Simulation summary

Mo₃WS₈ [Pmm2, No. 25], -1.6% biaxial strain in the (010) plane by PBE+D3(BJ) → maximum first-shell Mo–neighbour separation r_max 2.395 Å, out-of-plane strain ε⊥ for the (010) orientation 0.544 %
Ti3MoSi3Ge [Pmm2], +1.6% biaxial strain in the (100) plane by r2SCAN → maximum first-shell Mo–neighbour separation r_max 2.964 Å, out-of-plane strain ε⊥ for the (100) orientation -1.459 %